Cd2ZnTe3 [P3m1] was studied in PBEsol, where its calculated smallest direct gap equals 0.652 eV.

AlBN2 [P-6m2] was studied in HSEsol, where its calculated band gap equals 3.53 eV.